Relaxed structures from a DFT study of P on C's site at the Si core of the basal 30° Shockley partial in SiC (P63mc)

They can include metastable forms and reference structures, such as a clean host or a free molecule. Learned potentials proposed many of the starting structures, and made any amorphous part.

The defect in the perfect supercell (C447PSi448, net moment 1 μB), relaxed in r2SCAN:
896
Lattice="18.6574 -20.1532 -1.5388 18.6574 20.1532 1.5388 0 0 12.3107" pbc="T T T"
C 17.75 -15.696 0.025
Si 15.968 -15.089 0.006
Si 21.341 -15.089 0.012
C 15.984 -13.211 0.001
C 21.329 -13.211 0.004
Si 14.206 -12.585 0.001
Si 19.548 -12.587 0.001
Si 24.881 -12.592 0
C 14.212 -10.694 0.001
C 19.547 -10.696 0
C 24.878 -10.699 0.001
Si 10.659 -10.076 0.001
Si 15.99 -10.072 0.001
Si 21.325 -10.071 0.001
Si 26.655 -10.076 0
C 10.661 -8.188 0
C 15.992 -8.185 0
C 21.323 -8.185 0
C 26.654 -8.188 0
Si 7.109 -7.56 0
Si 12.437 -7.555 0
Si 17.769 -7.554 0
Si 23.1 -7.555 0
Si 28.431 -7.558 0
C 7.11 -5.665 0
C 12.438 -5.662 0
C 17.769 -5.661 0
C 23.099 -5.661 0
C 28.429 -5.664 0
Si 5.334 -5.045 0
Si 10.662 -5.039 0
Si 15.992 -5.037 0
Si 21.322 -5.037 0
Si 26.652 -5.039 0
Si 31.981 -5.044 0
C 5.335 -3.155 0
C 10.663 -3.151 0
C 26.652 -3.151 0
C 31.981 -3.154 0
C 15.993 -3.149 0
C 21.322 -3.149 0
Si 3.56 -2.53 0
Si 8.888 -2.52 0
Si 14.216 -2.519 0
Si 19.546 -2.518 0
Si 24.875 -2.519 0
Si 30.203 -2.52 0.001
C 35.505 -0.674 0.002
C 3.561 -0.63 0.001
C 8.889 -0.625 0
C 14.217 -0.625 0
C 19.546 -0.624 0
C 24.874 -0.625 0.001
C 30.205 -0.625 0.001
Si 5.344 -0.003 0
Si 10.666 -0.001 0
Si 15.994 -0.001 0
Si 21.322 -0.001 0
Si 26.65 -0.001 0.001
Si 31.981 -0.001 0.001
Si 17.643 -17.549 0.21
Si 20.444 -17.627 1.548
C 15.091 -15.736 1.542
C 20.433 -15.731 1.536
C 13.322 -13.222 1.54
C 18.659 -13.21 1.544
C 23.992 -13.222 1.54
Si 16.877 -12.585 1.542
Si 22.217 -12.585 1.543
C 11.548 -10.699 1.54
C 16.88 -10.695 1.54
C 22.214 -10.694 1.541
Si 13.324 -10.073 1.54
Si 18.658 -10.071 1.54
Si 23.991 -10.073 1.54
C 7.996 -8.19 1.539
C 13.326 -8.186 1.539
C 18.657 -8.184 1.539
C 23.989 -8.186 1.539
C 29.319 -8.19 1.539
Si 9.773 -7.558 1.539
Si 15.103 -7.555 1.539
Si 20.435 -7.554 1.539
Si 25.766 -7.556 1.539
C 9.774 -5.663 1.539
C 15.103 -5.661 1.538
C 20.434 -5.661 1.538
C 25.764 -5.662 1.538
C 31.094 -5.666 1.539
Si 7.998 -5.041 1.539
Si 13.327 -5.038 1.539
Si 18.657 -5.037 1.538
Si 23.988 -5.038 1.539
Si 29.317 -5.04 1.539
C 7.999 -3.152 1.539
C 29.316 -3.151 1.539
C 13.328 -3.15 1.539
C 18.658 -3.149 1.539
C 23.987 -3.15 1.539
Si 6.224 -2.522 1.539
Si 11.552 -2.519 1.539
Si 16.881 -2.518 1.539
Si 22.21 -2.518 1.539
Si 27.539 -2.52 1.539
Si 32.865 -2.526 1.542
C 6.225 -0.627 1.54
C 11.553 -0.625 1.539
C 16.881 -0.625 1.539
C 22.21 -0.625 1.539
C 27.538 -0.625 1.539
C 32.866 -0.629 1.543
Si 2.681 -0.011 1.544
Si 8.003 -0.001 1.539
Si 13.329 -0.001 1.539
Si 18.657 -0.001 1.539
Si 23.986 -0.001 1.539
Si 29.313 -0.001 1.54
Si 34.638 -0.011 1.548
C 8.006 1.888 1.54
C 13.33 1.887 1.539
C 18.657 1.887 1.539
C 23.985 1.887 1.539
C 29.31 1.887 1.54
Si 9.781 2.519 1.539
Si 15.106 2.518 1.539
Si 20.433 2.518 1.539
Si 25.76 2.519 1.539
Si 31.082 2.521 1.54
C 4.453 4.418 1.542
C 9.777 4.414 1.538
C 15.105 4.413 1.539
C 20.433 4.412 1.538
C 25.762 4.413 1.539
C 31.09 4.416 1.539
Si 8.002 5.038 1.539
Si 13.329 5.036 1.538
Si 18.657 5.035 1.538
Si 23.985 5.036 1.539
Si 29.311 5.039 1.539
C 7.999 6.927 1.539
C 13.328 6.925 1.539
C 18.657 6.924 1.539
C 23.986 6.925 1.539
C 29.315 6.927 1.539
Si 11.552 7.557 1.539
Si 16.881 7.554 1.539
Si 22.21 7.555 1.539
Si 27.538 7.558 1.539
C 16.881 9.448 1.539
C 22.211 9.449 1.539
C 11.55 9.451 1.539
C 27.541 9.452 1.54
Si 13.327 10.073 1.539
Si 18.658 10.07 1.539
Si 23.988 10.072 1.539
C 13.326 11.961 1.539
C 18.658 11.958 1.539
C 23.99 11.96 1.539
Si 15.102 12.588 1.539
Si 20.435 12.586 1.539
C 15.101 14.483 1.539
C 20.435 14.482 1.538
Si 18.657 15.097 1.538
C 18.657 16.994 1.539
Si 16.854 17.588 1.539
Si 18.66 19.869 1.54
C 18.661 -18.268 1.586
Si 18.66 -15.088 1.556
C 0.908 -0.675 1.568
C 2.717 1.886 1.567
C 34.598 1.886 1.564
Si 4.487 2.522 1.557
Si 17.762 -17.63 3.108
C 17.765 -15.734 3.082
Si 15.985 -15.11 3.08
Si 21.328 -15.11 3.079
C 15.99 -13.223 3.078
C 21.325 -13.222 3.078
Si 14.211 -12.591 3.079
Si 19.55 -12.582 3.081
Si 24.882 -12.592 3.078
C 14.214 -10.698 3.078
C 19.548 -10.692 3.079
C 24.879 -10.698 3.078
Si 10.659 -10.076 3.078
Si 15.991 -10.072 3.079
Si 21.325 -10.069 3.079
Si 26.656 -10.076 3.078
C 10.661 -8.188 3.078
C 15.992 -8.185 3.078
C 21.324 -8.184 3.078
C 26.654 -8.188 3.078
Si 7.108 -7.56 3.078
Si 12.438 -7.556 3.078
Si 17.768 -7.553 3.078
Si 23.101 -7.554 3.078
Si 28.43 -7.558 3.078
C 7.109 -5.665 3.078
C 12.438 -5.662 3.077
C 17.769 -5.66 3.077
C 23.099 -5.661 3.077
C 28.429 -5.663 3.078
Si 5.333 -5.045 3.078
Si 10.662 -5.039 3.077
Si 15.992 -5.037 3.077
Si 21.322 -5.037 3.077
Si 26.652 -5.039 3.078
Si 31.981 -5.044 3.079
C 5.335 -3.155 3.078
C 10.663 -3.151 3.078
C 26.652 -3.151 3.078
C 31.98 -3.154 3.08
C 15.993 -3.149 3.078
C 21.322 -3.149 3.078
Si 3.562 -2.526 3.081
Si 8.888 -2.52 3.078
Si 14.216 -2.519 3.078
Si 19.546 -2.518 3.078
Si 24.875 -2.519 3.078
Si 30.202 -2.521 3.079
C 3.563 -0.629 3.081
C 8.889 -0.625 3.078
C 14.217 -0.625 3.078
C 19.546 -0.624 3.078
C 24.874 -0.625 3.078
C 30.201 -0.627 3.08
C 35.538 -0.629 3.081
Si 5.343 -0.004 3.082
Si 10.667 -0.001 3.078
Si 15.994 -0.001 3.078
Si 21.322 -0.001 3.078
Si 26.65 -0.001 3.079
Si 31.974 -0.003 3.082
C 5.355 1.886 3.09
C 10.668 1.887 3.078
C 15.994 1.887 3.078
C 21.321 1.887 3.078
C 26.647 1.888 3.078
C 31.958 1.887 3.087
Si 7.127 2.519 3.083
Si 12.444 2.518 3.078
Si 17.77 2.518 3.078
Si 23.097 2.518 3.078
Si 28.422 2.518 3.079
Si 33.72 2.521 3.1
C 7.114 4.414 3.079
C 12.441 4.413 3.077
C 17.769 4.412 3.077
C 23.097 4.412 3.077
C 28.425 4.413 3.078
Si 5.341 5.043 3.081
Si 10.665 5.037 3.077
Si 15.993 5.035 3.077
Si 21.321 5.035 3.077
Si 26.648 5.037 3.078
Si 31.971 5.043 3.08
C 10.663 6.926 3.077
C 15.993 6.924 3.078
C 21.322 6.924 3.078
C 26.651 6.926 3.078
Si 8.888 7.558 3.078
Si 14.216 7.555 3.078
Si 19.545 7.554 3.078
Si 24.874 7.556 3.078
Si 30.201 7.561 3.079
C 14.216 9.449 3.078
C 19.546 9.448 3.078
C 24.876 9.45 3.078
C 8.886 9.452 3.078
Si 10.663 10.075 3.078
Si 15.992 10.071 3.078
Si 21.323 10.071 3.078
Si 26.652 10.075 3.078
C 15.991 11.96 3.078
C 21.324 11.96 3.078
Si 12.438 12.592 3.078
Si 17.768 12.586 3.078
Si 23.102 12.588 3.078
C 17.767 14.481 3.078
C 23.104 14.482 3.077
Si 15.987 15.098 3.082
Si 21.329 15.098 3.078
C 15.984 16.985 3.086
C 21.334 16.985 3.08
Si 19.56 17.587 3.1
C 18.662 -18.269 4.617
Si 20.442 -17.633 4.616
C 15.096 -15.739 4.616
C 20.434 -15.737 4.615
Si 18.658 -15.105 4.615
C 13.323 -13.225 4.617
C 18.659 -13.218 4.616
C 23.992 -13.224 4.616
Si 16.879 -12.589 4.617
Si 22.216 -12.59 4.616
C 11.549 -10.7 4.617
C 16.881 -10.696 4.617
C 22.214 -10.697 4.617
Si 13.325 -10.074 4.617
Si 18.658 -10.069 4.617
Si 23.991 -10.073 4.617
C 7.996 -8.19 4.617
C 13.326 -8.187 4.617
C 18.657 -8.183 4.617
C 23.989 -8.186 4.617
C 29.319 -8.189 4.617
Si 9.773 -7.558 4.617
Si 15.103 -7.555 4.617
Si 20.435 -7.553 4.617
Si 25.766 -7.557 4.617
C 9.774 -5.663 4.616
C 15.104 -5.661 4.616
C 20.434 -5.66 4.616
C 25.764 -5.662 4.616
C 31.093 -5.666 4.617
Si 7.998 -5.041 4.616
Si 13.327 -5.038 4.616
Si 18.657 -5.037 4.616
Si 23.988 -5.037 4.616
Si 29.316 -5.04 4.617
C 7.999 -3.152 4.617
C 29.316 -3.152 4.618
C 13.328 -3.15 4.617
C 18.657 -3.149 4.617
C 23.987 -3.15 4.617
Si 6.224 -2.522 4.618
Si 11.552 -2.519 4.616
Si 16.881 -2.518 4.617
Si 22.21 -2.519 4.617
Si 27.538 -2.52 4.617
Si 32.869 -2.522 4.618
C 0.892 -0.631 4.62
C 6.226 -0.628 4.619
C 11.554 -0.625 4.617
C 16.881 -0.624 4.617
C 22.21 -0.625 4.617
C 27.537 -0.626 4.618
C 32.869 -0.626 4.618
Si 2.669 -0.002 4.617
Si 8.003 -0.002 4.618
Si 13.33 -0.001 4.617
Si 18.658 -0.001 4.617
Si 23.985 -0.001 4.617
Si 29.311 -0.001 4.618
Si 34.643 -0.002 4.622
C 2.673 1.889 4.618
C 8.009 1.887 4.62
C 13.331 1.887 4.616
C 18.658 1.887 4.617
C 23.984 1.887 4.617
C 29.305 1.887 4.62
C 34.641 1.889 4.622
Si 4.452 2.52 4.62
Si 9.782 2.519 4.618
Si 15.106 2.518 4.616
Si 20.433 2.518 4.617
Si 25.759 2.519 4.617
Si 31.075 2.52 4.623
C 4.445 4.416 4.615
C 9.778 4.414 4.617
C 15.105 4.412 4.616
C 20.434 4.412 4.616
C 25.761 4.413 4.616
C 31.086 4.415 4.618
Si 8.003 5.039 4.617
Si 13.329 5.036 4.616
Si 18.657 5.035 4.616
Si 23.985 5.036 4.616
Si 29.31 5.039 4.617
C 8 6.927 4.617
C 13.328 6.925 4.616
C 18.657 6.924 4.617
C 23.986 6.925 4.617
C 29.315 6.927 4.617
Si 11.552 7.557 4.616
Si 16.881 7.554 4.617
Si 22.21 7.555 4.617
Si 27.538 7.558 4.617
C 16.881 9.448 4.617
C 22.211 9.449 4.617
C 11.55 9.451 4.617
C 27.541 9.452 4.617
Si 13.327 10.073 4.617
Si 18.658 10.07 4.617
Si 23.988 10.073 4.617
C 13.326 11.961 4.617
C 18.658 11.959 4.617
C 23.989 11.961 4.617
Si 15.102 12.588 4.618
Si 20.435 12.587 4.617
C 15.1 14.482 4.619
C 20.435 14.482 4.617
Si 18.655 15.097 4.621
C 18.654 16.984 4.625
Si 16.879 17.623 4.619
Si 18.658 20.141 4.628
Si 17.762 -17.63 6.125
C 17.765 -15.734 6.149
Si 15.985 -15.11 6.151
Si 21.328 -15.11 6.151
C 15.99 -13.223 6.155
C 21.325 -13.222 6.154
Si 14.211 -12.591 6.155
Si 19.55 -12.582 6.152
Si 24.882 -12.592 6.154
C 14.214 -10.698 6.156
C 19.548 -10.692 6.155
C 24.879 -10.699 6.155
Si 10.659 -10.076 6.156
Si 15.991 -10.072 6.155
Si 21.325 -10.069 6.155
Si 26.656 -10.076 6.155
C 10.661 -8.188 6.155
C 15.992 -8.185 6.155
C 21.324 -8.184 6.155
C 26.654 -8.188 6.155
Si 7.108 -7.559 6.155
Si 12.438 -7.556 6.155
Si 17.768 -7.553 6.155
Si 23.101 -7.554 6.155
Si 28.43 -7.558 6.155
C 7.108 -5.664 6.155
C 12.439 -5.662 6.155
C 17.769 -5.66 6.155
C 23.099 -5.661 6.155
C 28.428 -5.664 6.155
Si 5.332 -5.043 6.155
Si 10.662 -5.039 6.155
Si 15.992 -5.037 6.155
Si 21.322 -5.037 6.155
Si 26.652 -5.039 6.155
Si 31.981 -5.042 6.155
C 5.333 -3.153 6.155
C 10.664 -3.151 6.155
C 26.651 -3.151 6.156
C 31.981 -3.153 6.156
C 15.993 -3.15 6.155
C 21.322 -3.149 6.155
Si 3.558 -2.522 6.155
Si 8.889 -2.521 6.155
Si 14.216 -2.519 6.155
Si 19.546 -2.518 6.155
Si 24.875 -2.519 6.156
Si 30.204 -2.52 6.156
C 3.558 -0.625 6.156
C 8.891 -0.626 6.156
C 14.217 -0.625 6.156
C 19.546 -0.624 6.156
C 24.873 -0.625 6.156
C 30.203 -0.625 6.157
C 35.539 -0.627 6.157
Si 5.338 -0.003 6.156
Si 10.668 -0.002 6.156
Si 15.994 -0.001 6.156
Si 21.322 -0.001 6.156
Si 26.649 -0.001 6.156
Si 31.979 -0.001 6.157
C 5.339 1.887 6.155
C 10.67 1.887 6.155
C 15.994 1.887 6.155
C 21.321 1.887 6.156
C 26.645 1.887 6.156
C 31.972 1.889 6.156
Si 7.118 2.517 6.155
Si 12.445 2.518 6.155
Si 17.77 2.518 6.155
Si 23.097 2.517 6.156
Si 28.418 2.518 6.156
Si 33.747 2.517 6.156
C 7.111 4.413 6.154
C 12.442 4.413 6.155
C 17.769 4.412 6.155
C 23.098 4.412 6.155
C 28.423 4.414 6.155
Si 5.336 5.04 6.154
Si 10.666 5.037 6.155
Si 15.993 5.035 6.155
Si 21.321 5.035 6.155
Si 26.647 5.037 6.155
Si 31.975 5.04 6.155
C 10.664 6.926 6.155
C 15.992 6.924 6.155
C 21.322 6.924 6.155
C 26.65 6.926 6.156
Si 8.888 7.559 6.155
Si 14.216 7.555 6.155
Si 19.546 7.554 6.155
Si 24.874 7.556 6.156
Si 30.203 7.559 6.156
C 14.215 9.449 6.156
C 19.546 9.448 6.156
C 8.886 9.453 6.156
C 24.876 9.45 6.156
Si 10.663 10.075 6.156
Si 15.992 10.071 6.156
Si 21.323 10.071 6.156
Si 26.652 10.075 6.156
C 15.991 11.959 6.156
C 21.324 11.96 6.156
Si 12.437 12.593 6.156
Si 17.768 12.587 6.157
Si 23.1 12.591 6.156
C 17.766 14.481 6.157
C 23.1 14.486 6.155
Si 15.989 15.107 6.156
Si 21.324 15.108 6.156
C 15.99 16.998 6.157
C 21.325 16.998 6.156
Si 19.548 17.625 6.159
C 18.661 -18.267 7.647
Si 20.445 -17.627 7.685
C 15.091 -15.736 7.689
C 20.433 -15.731 7.694
Si 18.66 -15.088 7.674
C 13.322 -13.222 7.694
C 18.659 -13.21 7.689
C 23.992 -13.222 7.692
Si 16.878 -12.585 7.691
Si 22.217 -12.585 7.689
C 11.548 -10.699 7.695
C 16.88 -10.695 7.694
C 22.214 -10.694 7.693
Si 13.324 -10.073 7.694
Si 18.658 -10.071 7.694
Si 23.991 -10.073 7.694
C 7.996 -8.19 7.694
C 13.326 -8.186 7.694
C 18.657 -8.184 7.694
C 23.989 -8.186 7.694
C 29.318 -8.19 7.694
Si 9.773 -7.558 7.694
Si 15.103 -7.555 7.694
Si 20.435 -7.554 7.694
Si 25.766 -7.556 7.694
C 9.774 -5.664 7.694
C 15.104 -5.661 7.694
C 20.434 -5.661 7.694
C 25.764 -5.662 7.694
C 31.093 -5.666 7.693
Si 7.998 -5.041 7.694
Si 13.327 -5.038 7.694
Si 18.657 -5.037 7.694
Si 23.988 -5.038 7.694
Si 29.316 -5.041 7.694
C 7.999 -3.152 7.694
C 29.316 -3.152 7.694
C 13.328 -3.15 7.694
C 18.658 -3.149 7.694
C 23.987 -3.15 7.694
Si 6.224 -2.522 7.693
Si 11.552 -2.519 7.694
Si 16.881 -2.518 7.694
Si 22.21 -2.518 7.694
Si 27.538 -2.52 7.694
Si 32.869 -2.522 7.694
C 0.892 -0.631 7.693
C 6.226 -0.628 7.693
C 11.554 -0.625 7.694
C 16.881 -0.625 7.694
C 22.21 -0.625 7.695
C 27.537 -0.626 7.695
C 32.869 -0.626 7.695
Si 2.669 -0.002 7.696
Si 8.003 -0.002 7.693
Si 13.33 -0.001 7.695
Si 18.658 -0.001 7.695
Si 23.985 -0.001 7.695
Si 29.311 -0.001 7.695
Si 34.643 -0.001 7.691
C 2.673 1.889 7.693
C 8.008 1.887 7.691
C 13.331 1.887 7.694
C 18.657 1.887 7.694
C 23.984 1.887 7.695
C 29.305 1.887 7.693
C 34.642 1.889 7.69
Si 4.452 2.521 7.689
Si 9.782 2.519 7.692
Si 15.106 2.518 7.694
Si 20.433 2.518 7.694
Si 25.759 2.519 7.695
Si 31.075 2.521 7.689
C 4.446 4.416 7.693
C 9.778 4.413 7.693
C 15.105 4.412 7.694
C 20.433 4.412 7.694
C 25.761 4.413 7.694
C 31.086 4.415 7.692
Si 8.002 5.039 7.692
Si 13.329 5.036 7.694
Si 18.657 5.035 7.694
Si 23.985 5.036 7.694
Si 29.31 5.039 7.693
C 7.999 6.927 7.693
C 13.328 6.925 7.694
C 18.657 6.923 7.694
C 23.986 6.925 7.694
C 29.315 6.927 7.694
Si 11.552 7.557 7.694
Si 16.881 7.554 7.694
Si 22.21 7.555 7.694
Si 27.538 7.558 7.694
C 16.881 9.448 7.695
C 22.211 9.449 7.695
C 11.551 9.451 7.695
C 27.541 9.452 7.695
Si 13.327 10.073 7.695
Si 18.658 10.07 7.695
Si 23.988 10.073 7.694
C 13.326 11.962 7.694
C 18.658 11.958 7.694
C 23.989 11.962 7.694
Si 15.102 12.59 7.694
Si 20.435 12.589 7.694
C 15.101 14.486 7.694
C 20.434 14.485 7.694
Si 18.656 15.105 7.694
C 18.656 16.996 7.694
Si 16.88 17.629 7.695
Si 18.66 20.146 7.695
Si 17.643 -17.549 9.023
C 17.75 -15.696 9.205
Si 15.968 -15.089 9.225
Si 21.341 -15.089 9.218
C 15.984 -13.211 9.232
C 21.329 -13.211 9.228
Si 14.206 -12.585 9.233
Si 19.548 -12.587 9.231
Si 24.881 -12.592 9.232
C 14.212 -10.694 9.234
C 19.547 -10.696 9.234
C 24.878 -10.699 9.233
Si 10.659 -10.076 9.233
Si 15.99 -10.072 9.233
Si 21.325 -10.071 9.233
Si 26.656 -10.076 9.233
C 10.661 -8.188 9.233
C 15.992 -8.185 9.233
C 21.323 -8.185 9.233
C 26.654 -8.188 9.233
Si 7.109 -7.56 9.233
Si 12.437 -7.555 9.233
Si 17.769 -7.554 9.233
Si 23.1 -7.555 9.233
Si 28.43 -7.558 9.233
C 7.109 -5.665 9.232
C 12.438 -5.662 9.232
C 17.769 -5.66 9.233
C 23.099 -5.661 9.233
C 28.429 -5.664 9.233
Si 5.333 -5.045 9.232
Si 10.662 -5.039 9.232
Si 15.992 -5.037 9.233
Si 21.322 -5.037 9.233
Si 26.652 -5.039 9.233
Si 31.981 -5.044 9.232
C 5.335 -3.155 9.232
C 10.663 -3.151 9.233
C 26.652 -3.151 9.233
C 31.98 -3.154 9.232
C 15.993 -3.15 9.233
C 21.322 -3.15 9.233
Si 3.562 -2.526 9.23
Si 8.888 -2.52 9.233
Si 14.216 -2.519 9.233
Si 19.546 -2.518 9.233
Si 24.875 -2.519 9.233
Si 30.202 -2.521 9.233
C 3.563 -0.629 9.231
C 8.889 -0.625 9.233
C 14.217 -0.625 9.233
C 19.546 -0.624 9.233
C 24.874 -0.625 9.234
C 30.201 -0.627 9.233
C 35.538 -0.629 9.233
Si 5.343 -0.004 9.23
Si 10.667 -0.001 9.233
Si 15.994 -0.001 9.233
Si 21.322 -0.001 9.233
Si 26.65 -0.001 9.234
Si 31.974 -0.003 9.231
C 5.355 1.886 9.22
C 10.668 1.887 9.232
C 15.994 1.887 9.233
C 21.321 1.887 9.233
C 26.647 1.888 9.234
C 31.958 1.887 9.225
Si 7.127 2.519 9.226
Si 12.444 2.518 9.233
Si 17.77 2.518 9.233
Si 23.097 2.518 9.233
Si 28.422 2.518 9.233
Si 33.72 2.521 9.211
C 7.115 4.414 9.23
C 12.441 4.413 9.232
C 17.769 4.412 9.233
C 23.097 4.412 9.233
C 28.425 4.413 9.233
Si 5.341 5.043 9.227
Si 10.665 5.037 9.232
Si 15.993 5.035 9.233
Si 21.321 5.035 9.233
Si 26.648 5.037 9.233
Si 31.971 5.043 9.23
C 10.664 6.926 9.233
C 15.992 6.924 9.233
C 21.322 6.924 9.233
C 26.651 6.926 9.233
Si 8.888 7.558 9.232
Si 14.216 7.555 9.233
Si 19.546 7.554 9.233
Si 24.874 7.556 9.233
Si 30.201 7.561 9.233
C 14.216 9.449 9.233
C 19.546 9.448 9.233
C 8.886 9.452 9.233
C 24.876 9.45 9.233
Si 10.663 10.075 9.233
Si 15.992 10.071 9.233
Si 21.323 10.071 9.233
Si 26.653 10.075 9.233
C 15.991 11.959 9.232
C 21.324 11.96 9.233
Si 12.437 12.593 9.233
Si 17.768 12.587 9.232
Si 23.1 12.591 9.233
C 17.766 14.481 9.23
C 23.1 14.486 9.232
Si 15.989 15.107 9.232
Si 21.324 15.108 9.232
C 15.99 16.999 9.232
C 21.325 16.998 9.232
Si 19.548 17.625 9.229
C 0.908 -0.675 10.745
C 2.717 1.886 10.744
C 34.598 1.886 10.748
P 18.659 -18.284 10.772
Si 20.684 -17.551 10.771
C 15.1 -15.73 10.771
C 20.466 -15.698 10.77
Si 18.656 -15.117 10.771
C 13.322 -13.222 10.772
C 18.658 -13.228 10.772
C 23.991 -13.224 10.771
Si 16.877 -12.588 10.772
Si 22.218 -12.586 10.771
C 11.548 -10.699 10.772
C 16.881 -10.696 10.772
C 22.214 -10.695 10.772
Si 13.324 -10.071 10.772
Si 18.658 -10.071 10.772
Si 23.991 -10.073 10.772
C 7.996 -8.19 10.772
C 13.326 -8.185 10.772
C 18.657 -8.184 10.772
C 23.989 -8.186 10.772
C 29.319 -8.19 10.772
Si 9.773 -7.558 10.772
Si 15.103 -7.555 10.772
Si 20.435 -7.554 10.772
Si 25.766 -7.557 10.772
C 9.774 -5.663 10.771
C 15.103 -5.661 10.771
C 20.434 -5.661 10.771
C 25.764 -5.662 10.772
C 31.094 -5.666 10.771
Si 7.998 -5.041 10.771
Si 13.327 -5.038 10.772
Si 18.657 -5.037 10.771
Si 23.987 -5.038 10.772
Si 29.317 -5.04 10.772
C 7.999 -3.152 10.772
C 29.317 -3.151 10.772
C 13.328 -3.15 10.772
C 18.658 -3.149 10.772
C 23.987 -3.15 10.772
Si 6.224 -2.522 10.771
Si 11.552 -2.519 10.772
Si 16.881 -2.518 10.772
Si 22.21 -2.519 10.772
Si 27.539 -2.52 10.772
Si 32.865 -2.526 10.77
C 6.225 -0.627 10.771
C 11.553 -0.625 10.772
C 16.881 -0.625 10.772
C 22.21 -0.625 10.772
C 27.539 -0.625 10.773
C 32.866 -0.629 10.77
Si 2.681 -0.011 10.769
Si 8.003 -0.001 10.772
Si 13.329 -0.001 10.772
Si 18.658 -0.001 10.772
Si 23.986 -0.001 10.773
Si 29.313 -0.001 10.773
Si 34.637 -0.011 10.765
C 8.006 1.888 10.77
C 13.33 1.887 10.772
C 18.657 1.887 10.772
C 23.985 1.887 10.772
C 29.31 1.888 10.773
Si 4.487 2.521 10.752
Si 9.781 2.519 10.771
Si 15.106 2.518 10.772
Si 20.433 2.518 10.772
Si 25.76 2.519 10.772
Si 31.082 2.521 10.772
C 4.453 4.418 10.766
C 9.777 4.414 10.771
C 15.105 4.412 10.771
C 20.433 4.412 10.772
C 25.762 4.413 10.772
C 31.09 4.416 10.771
Si 8.002 5.038 10.77
Si 13.329 5.036 10.771
Si 18.657 5.035 10.772
Si 23.985 5.036 10.772
Si 29.311 5.039 10.772
C 7.999 6.927 10.771
C 13.328 6.924 10.772
C 18.657 6.924 10.772
C 23.986 6.925 10.772
C 29.315 6.927 10.772
Si 11.552 7.556 10.772
Si 16.881 7.554 10.772
Si 22.21 7.555 10.772
Si 27.538 7.558 10.772
C 16.881 9.448 10.772
C 22.211 9.449 10.772
C 11.55 9.451 10.772
C 27.541 9.452 10.772
Si 13.327 10.073 10.772
Si 18.658 10.07 10.772
Si 23.988 10.072 10.772
C 13.326 11.961 10.772
C 18.658 11.959 10.771
C 23.989 11.961 10.771
Si 15.102 12.588 10.771
Si 20.435 12.588 10.771
C 15.1 14.482 10.768
C 20.435 14.483 10.771
Si 18.655 15.097 10.767
C 18.654 16.984 10.763
Si 16.879 17.623 10.77
Si 18.658 20.141 10.762
C 5.347 1.888 12.31
C 10.667 1.887 12.31
C 15.994 1.887 12.311
C 21.321 1.887 12.311
C 26.648 1.888 12.311
C 31.974 1.89 12.312
Si 7.125 2.517 12.31
Si 12.443 2.518 12.31
Si 17.77 2.517 12.311
Si 23.097 2.518 12.311
Si 28.424 2.518 12.311
Si 33.743 2.527 12.311
C 7.114 4.413 12.31
C 12.441 4.413 12.31
C 17.769 4.412 12.31
C 23.098 4.412 12.31
C 28.425 4.414 12.31
Si 5.34 5.042 12.31
Si 10.665 5.037 12.31
Si 15.993 5.035 12.31
Si 21.321 5.035 12.31
Si 26.649 5.037 12.311
Si 31.973 5.043 12.31
C 10.663 6.926 12.311
C 15.992 6.924 12.311
C 21.322 6.924 12.311
C 26.651 6.926 12.311
Si 8.887 7.558 12.31
Si 14.216 7.555 12.311
Si 19.546 7.554 12.311
Si 24.874 7.556 12.311
Si 30.201 7.56 12.311
C 14.215 9.449 12.311
C 19.546 9.448 12.311
C 24.876 9.45 12.311
C 8.886 9.452 12.311
Si 10.663 10.075 12.311
Si 15.992 10.071 12.311
Si 21.323 10.071 12.311
Si 26.653 10.075 12.311
C 15.991 11.96 12.31
C 21.324 11.96 12.31
Si 12.438 12.592 12.311
Si 17.768 12.586 12.31
Si 23.102 12.588 12.311
C 17.767 14.481 12.309
C 23.104 14.482 12.31
Si 15.987 15.098 12.306
Si 21.329 15.098 12.309
C 15.984 16.985 12.304
C 21.334 16.985 12.309
Si 19.56 17.587 12.289
